Simulation summary

When a film of fluorite-type RaF2 (111) on tetragonal CdAs2 (100) is calculated with r2SCAN+rVV10, the ideal work of separation (W_sep) is 0.25 J/m2, the minimum distance across the interface d_min is 2.16 Å and the interface dipole potential is 0.60 eV. We ran r2SCAN+rVV10 on an Ir (111) coating on IrSi (010) (MnP structure) (remark: this method failed its lab check) and found that its separation work is 4.44 J/m2, its W_ad (capped at 2γ_metal) is 4.44 J/m2 and its contact angle (CA) is 58 degrees. We ran r2SCAN with HSE06 band edges on GaN (0001) contacted by CuAl (remark: this method failed its lab check) and found that its Schottky barrier Φ_n is 1.01 eV and its Schottky barrier Φ_p is 2.15 eV. When Aea2 Si2CN4(100) on P41212 SiO2(100) is calculated with r2SCAN+rVV10 with HSE06 band edges, the band offset VBM(Si2CN4) − VBM(SiO2) is 2.17 eV and the band offset CBM(Si2CN4) − CBM(SiO2) is 0.39 eV. We ran HSE06 with spin–orbit coupling on the InP/InAlP (In content 81.25%) interface, pseudomorphic on In0.8125Al0.1875P(001) and found that its band offset CBM(In0.8125Al0.1875P) − CBM(InP) is 0.258 eV, its band offset VBM(InP) − VBM(In0.8125Al0.1875P) is 0.160 eV, its theoretical band gap of InP is 1.405 eV and its theoretical band gap of In0.8125Al0.1875P is 1.822 eV. We ran r2SCAN+rVV10 on a Ba (110) coating on CaF2 (110) (fluorite structure) (remark: this method failed a lab check: a work of adhesion's change between two substrates) and found that its separation work is 0.45 J/m2, its W_ad (capped at 2γ_metal) is 0.45 J/m2 and its contact angle (CA) is 82 degrees. We ran r2SCAN+rVV10 on a film of rhombohedral YOF (01-12) on fcc Ag (111) (remark: this method missed its lab check) and found that its out-of-plane ε_∞ of the film is 3.31. We ran r2SCAN+rVV10 with dielectric-dependent hybrid r2SCAN band edges on the tetragonal ZnSnP2 (110)/cubic ZnSe (110) interface (remark: not checked against measurements) and found that its band offset VBM(ZnSnP2) − VBM(ZnSe) is 0.76 eV and its band offset CBM(ZnSnP2) − CBM(ZnSe) is -0.21 eV. When 6H-SiC (0001) contacted by Pd is calculated with r2SCAN, the interfacial energy is -0.95 J/m2. We ran r2SCAN+rVV10 with HSE06 band edges on P-3m1 Ge2Sb2Te5(0001) on R-3m RbLuSe2(0001) and found that its band offset VBM(Ge2Sb2Te5) − VBM(RbLuSe2) is -0.38 eV and its band offset CBM(Ge2Sb2Te5) − CBM(RbLuSe2) is -2.70 eV. We ran r2SCAN+rVV10 on a film of tetragonal Fe2B (001) on rock-salt PaN (100) and found that its ideal work of separation (W_sep) is 5.06 J/m2, its minimum distance across the interface d_min is 1.52 Å and its ΔΦ (Fe2B relative to PaN) is 2.65 eV. When a vertical SnSe2/TeO2 heterostructure of monolayers is calculated with HSE06 with r2SCAN's spin-orbit shift, the theoretical band gap of TeO2 is 3.665 eV and the theoretical band gap of SnSe2 is 1.452 eV. We ran HSE06 with spin–orbit coupling on the InAsSb (Sb content 81.25%)/In0.6875Al0.3125As0.0625Sb0.9375 interface, pseudomorphic on InAs0.1875Sb0.8125(001) (remark: a layer has next to no gap) and found that its band offset CBM(In0.6875Al0.3125As0.0625Sb0.9375) − CBM(InAs0.1875Sb0.8125) is 0.460 eV, its band offset VBM(InAs0.1875Sb0.8125) − VBM(In0.6875Al0.3125As0.0625Sb0.9375) is 0.047 eV, its theoretical band gap of InAs0.1875Sb0.8125 is -0.016 eV and its theoretical band gap of In0.6875Al0.3125As0.0625Sb0.9375 is 0.490 eV. We ran r2SCAN on GaSb (110) contacted by C49-TiSi2 and found that its interfacial energy is 0.83 J/m2. When the half-Heusler VFeSb (110)/cubic SiGe (110) interface is calculated with r2SCAN+rVV10 with HSE06 band edges, the band offset VBM(VFeSb) − VBM(SiGe) is -0.08 eV and the band offset CBM(VFeSb) − CBM(SiGe) is 0.36 eV. We ran r2SCAN+rVV10 on a film of fcc Pd (100) on tetragonal BaSrTi2O6 (110) [perovskite (100)] (remark: this method failed a lab check: work of separation) and found that its ideal work of separation (W_sep) is 1.93 J/m2. We ran a dielectric-dependent hybrid with spin–orbit coupling on the β-Ga2O3/β-AlIn0.5Ga0.5O3 interface, pseudomorphic on β-AlIn0.5Ga0.5O3(001) (remark: this method failed a lab check: barrier for holes) and found that its band offset VBM(β-Ga2O3) − VBM(β-AlIn0.5Ga0.5O3) is 0.022 eV. We ran r2SCAN+rVV10 on Pm-3n Nb3Sn(110) on F-43m InAs(110) and found that its minimum distance across the interface d_min is 2.58 Å and its interface dipole potential is -1.03 eV. When a 4H-SiC channel with a Si0.8Ge0.2O1.71N0.19 dielectric is calculated with r2SCAN with hybrid band edges (remark: a learned potential made the glass), the ΔE_v (barrier for holes from 4H-SiC into Si0.8Ge0.2O1.71N0.19) is 2.531 eV. When the tetragonal PdS (101)/rhombohedral RbIO3 (11-20) interface is calculated with r2SCAN+rVV10 with HSE06 band edges, the band offset VBM(PdS) − VBM(RbIO3) is 1.54 eV and the band offset CBM(PdS) − CBM(RbIO3) is -1.16 eV. We ran r2SCAN+rVV10 on a film of tetragonal GeO2 (100) on cubic Li2Se (110) and found that its ideal work of separation (W_sep) is 1.15 J/m2, its minimum distance across the interface d_min is 1.83 Å and its interface dipole potential is 2.15 eV. We ran r2SCAN+rVV10 on a film of cubic Ca (110) on orthorhombic Bi2SiO5 (110) and found that its minimum distance across the interface d_min is 2.15 Å and its interface dipole potential is 0.42 eV. We ran r2SCAN+rVV10 with HSE06 band edges on a hexagonal Cr2AlC (0001)/rhombohedral La4Ti3O12 (0001) stack (remark: this method failed a lab check: a barrier's change between two metals on one substrate) and found that its Schottky barrier Φ_n is 0.56 eV and its Schottky barrier Φ_p is 3.93 eV. We ran HSE06 with spin–orbit coupling on the InAlN (In content 12.5%)/AlGaN (Al content 12.5%) interface, pseudomorphic on GaN(0001) (remark: this method failed a lab check: barrier for holes) and found that its band offset VBM(In0.125Al0.875N) − VBM(Al0.125Ga0.875N) is -0.359 eV. When a GaN channel with a Hf0.8Zr0.2O2 dielectric is calculated with r2SCAN (remark: a learned potential made the glass), the density of the insulating layer is 8.292 g cm⁻³ and the electronic dielectric constant of the gate insulator is 4.254. When AlN (0001) contacted by Be5Au is calculated with r2SCAN with HSE06 band edges (remark: this method failed its lab check), the Schottky barrier Φ_n is 2.95 eV and the Schottky barrier Φ_p is 2.66 eV. When a film of hexagonal TaB2 (0001) on tetragonal Mo5Si3 (101) is calculated with r2SCAN+rVV10, the ideal work of separation (W_sep) is 4.86 J/m2, the minimum distance across the interface d_min is 2.46 Å and the ΔΦ (TaB2 relative to Mo5Si3) is 0.36 eV. When a monoclinic CuAl (001)/cation-ordered rock-salt Li3NbO4 (100) stack is calculated with r2SCAN+rVV10 with HSE06 band edges (remark: this method failed a lab check: a barrier's change between two metals on one substrate), the Schottky barrier Φ_n is 0.74 eV and the Schottky barrier Φ_p is 4.74 eV. When a film of TiSi2 (010) [Cmcm] on tetragonal Pb2ZrTiO6 (110) [perovskite (100)] is calculated with r2SCAN+rVV10 (remark: this method failed a lab check: work of separation), the ideal work of separation (W_sep) is 1.79 J/m2. We ran r2SCAN+rVV10 with HSE06 band edges on a tetragonal Ta2Si (112)/rhombohedral Ga2O3 (0001) stack (remark: this method failed a lab check: a barrier's change between two metals on one substrate) and found that its Schottky barrier Φ_n is 0.40 eV and its Schottky barrier Φ_p is 4.23 eV. We ran HSE06 with spin–orbit coupling on the InAs/GaSb interface, pseudomorphic on In0.9375Al0.0625As(001) and found that its band offset CBM(GaSb) − CBM(InAs) is 0.934 eV, its band offset VBM(InAs) − VBM(GaSb) is -0.599 eV, its theoretical band gap of InAs is 0.303 eV and its theoretical band gap of GaSb is 0.638 eV. Experimentally, the interface of GaSb with InAs has a conduction band offset of 0.92 eV (in size) and a valence band offset of 0.51 eV (GaSb's edge is the higher). When a film of cubic LiBr (100) on tetragonal Ba3TiS5 (001) is calculated with r2SCAN+rVV10, the ideal work of separation (W_sep) is 0.42 J/m2, the minimum distance across the interface d_min is 2.24 Å and the interface dipole potential is 0.34 eV.